Computed values

We ran ωB97M-V//ωB97X-D3(BJ) on gaseous SiCl(NH3)⁻ (in loosely held pieces, anion of: amminechlorosilicon) and found that its 2S+1 (ground state) is 3.
When gaseous Ru(chd)(CO)3 (chd: 1,3-cyclohexadiene) is calculated with ωB97M-V//PBE0-D3(BJ), the ground-state 2S+1 is 1.
When gaseous Mo(O2CH) (name: (formato)molybdenum) is calculated with ωB97M-V//ωB97X-D3(BJ), the 2S+1 (ground state) is 6.
We ran ωB97M-V//ωB97X-D3(BJ) on gaseous Ru(allyl)I(CO)⁻ (anion of: (allyl)(carbonyl)iodoruthenium) and found that its 2S+1 (ground state) is 2.